α-cristobalite SiO2(101) slab bearing 4.9 single silanols (≡Si-OH) per square nanometer of surface, band of the C-C stretch of CH2 bonded to two C (mixed with the rock of CH2 bonded to two C; the 2nd highest in wavenumber of 4 such; one mode per cell) at the reacting site after the step O-H* + Ir(EtCp)(cod) → O-Ir(cod)* + EtCpH (cod = 1,5-cyclooctadiene), A_cell = 1.6 nm²
functional: r2SCAN+rVV10
remark: not checked against measurements; the product may have lower forms
infrared intensity (per cell, field normal to the surface): 8.9 km/mol